First-principles data

crystal	functional	remark	0 K thermochemical threshold energy [eV]
gas-phase ion-pair formation e⁻ + CoCp(CO)(NMe3) → CoCp(NMe3)⁻ (as loosely held pieces) + CO⁺ + e⁻	r2SCAN-D4//ωB97X-D3(BJ)	not checked against measurements; a ground state's spin is unsure	15.93
gas-phase dissociative electron attachment e⁻ + GeCl3(NMe2) → GeCl3⁻ + NMe2	CCSD(T)//ωB97X-D3(BJ)	not checked against measurements	-0.59
gas-phase ion-pair formation e⁻ + SiCl(NMe2)3 → SiCl(NMe2)2⁻ + NMe2⁺ (rearranged) + e⁻	ωB97M-V//ωB97X-D3(BJ)	not checked against measurements	8.30
gas-phase dissociative electron attachment e⁻ + CrO2(OH)(OtBu) → CrO(OH)(OtBu)⁻ + O	PBE0-D3(BJ)//ωB97X-D3(BJ)	not checked against measurements; the double hybrid and the other functionals disagree	2.43